Computed values

Calculations on Hf1 O8 Sn3 (P2) with r2SCAN+D3(BJ)-ATM yield a one-third of the trace of the high-frequency dielectric tensor of 4.216 and a zero-frequency electronic refractive index (directional average) of 2.053.

With r2SCAN+D3(BJ), we obtain for ZrTiTe4 (P2/m) (-1% uniaxial strain along [001]) a V/N of 28.7 Å³/atom.

Calculations on baddeleyite (zirconia) with DFT (r2SCAN) yield a Hill-averaged shear modulus G_H of 92.15 GPa, a Young's modulus (Voigt–Reuss–Hill average) of 237.5 GPa, a relative energy vs. the P42/nmc polymorph of -26.86 meV/atom, a Poisson's ratio (Hill) of 0.289 and a polycrystalline longitudinal elastic wave velocity v_l of 7.332 km/s. Experimentally, it has a shear modulus of 96.3 GPa (monoclinic, polycrystal, 298 K), a Young's modulus of 250 GPa (monoclinic) and a Poisson's ratio of 0.3 (monoclinic, ceramic). Experimentally, ZrO2 (phase not stated) has a longitudinal speed of sound of 7020 m/s (ceramic, sample density 5.70 g/cm3).

With vdW-DF-C09, we obtain for Mo1 Nb1 Ta1 (Imma) a N(E) within ~0.2 eV of E_F of 0.478 states/eV per atom.

Calculations on Al1 Mg1 O4 Sc1 (R3m) with hybrid DFT (HSE06) yield a calculated direct band gap of 6.121 eV.

With TASK, we obtain for B4 Ga3 Sb7 (R3m) a N(E) within ~0.4 eV of E_F of 0.032 states/eV per atom.

Calculations on Ge1 O4 Si1 (Cc) (biaxial ε_∥ = -0.8%, (001) plane) with r2SCAN0 yield a calculated E_g of 7.84 eV.

With DFT (r2SCAN), we obtain for Al2 In2 P1 Sb3 (Pmm2) a calculated E_g of 0.71 eV.

With hybrid DFT (HSE06), we obtain for silicon ditelluride (I4̄2d) a calculated direct band gap of 2.255 eV.

Calculations on Ga3 In2 P3 Se2 Te1 (Pmm2) with DFT (r2SCAN) yield a V/N of 25.3 Å³/atom.

With DFT (r2SCAN), we obtain for As2 In5 P2 Sb1 (Imm2) a density of 5.269 g/cm3, a mean nearest-neighbour distance of 2.631 Å, a lattice parameter along the a axis of 4.335 Å, a cell parameter along the b axis of 4.335 Å, a lattice constant c of 30.44 Å and a mean In-site bond distance (CN = 4) of 2.650 Å.

Calculations on ScAu5 (F-43m) with DFT (PBEsol) yield a bulk modulus B of 150 GPa.

With MACE-MPA-0 (machine-learned potential), we obtain for N2 V1 W2 Zr1 (Amm2) a formation energy of -0.56 eV/atom.

With DFT (PBEsol), we obtain for Cr1 Hf2 Mn3 (R3̄m) (+1.5% axial strain along [11̄00] at fixed cross-section) (remark: without LO-TO splitting) a highest optical phonon frequency at Γ of 341 cm⁻¹.

With hybrid DFT (HSE06), we obtain for Gd3 O1 Sc1 (Pm3̄m) (biaxial ε_∥ = +2.4%, (001) plane) (remark: not the ground state) a N(E) within ~0.2 eV of E_F of 0.474 states/eV per atom, a spin polarization near the Fermi level of 22.14 %, a largest local magnetic moment (spin contribution) of 7.301 μB, an E_strain of 8.034 meV/atom and a mean in-plane normal stress in the tension-positive convention of 2.108 GPa.

Calculations on La1 N2 Ni2 Sr1 (P4̄m2) with TPSS (remark: doubtful: it includes the strain energy of another functional's geometry) yield a formation energy of -0.67 eV/atom.

Calculations on Cs2 F6 Ga1 K1 (Fm3̄m) with hybrid DFT (HSE06) yield a density of 4.357 g/cm3, a mean nearest-neighbour distance of 2.248 Å, a lattice parameter along the a axis of 9.065 Å and a mean Cs-site bond distance (CN = 12) of 3.224 Å.

With RPA@r2SCAN, we obtain for Pb1 V5 (Cmmm) a formation energy of 0.10 eV/atom.

Calculations on Cs1 K1 Li2 S2 (P4mm) with DFT (PBEsol) yield a static dielectric constant κ of 8.7.

With optPBE-vdW, we obtain for Ge2 Nb1 Si4 Ti2 (C222) a N(E) within ~0.2 eV of E_F of 0.334 states/eV per atom.

With PBEsol+DMFT, we obtain for Ge1 Ir1 V1 (F4̄3m) a largest screened d-shell local moment in the paramagnetic phase of 0.000 μB and a largest unscreened (instantaneous) d-shell local moment of 1.802 μB.

Calculations on Mn2OsSi (F-43m) with OFR2 (remark: not the ground state) yield a V/N of 11.9 Å³/atom.

With HISS, we obtain for Mn2RuC6As6 (P-31m) a V/N of 22.6 Å³/atom.

Calculations on TaCu2 (I4/mmm) with DFT (PBEsol) yield a c-axis Drude plasma frequency of 6.106 eV, a (ρλ)_avg over directions of 5.653 10⁻¹⁶ Ω m², a basal-plane resistivity scaling figure of merit (ρ_0λ) of 4.932 10⁻¹⁶ Ω m², a ρ_0 × λ (∥ c) of 7.989 10⁻¹⁶ Ω m², a Poisson's ratio (Hill) of 0.371 and a polycrystalline longitudinal elastic wave velocity v_l of 4.476 km/s.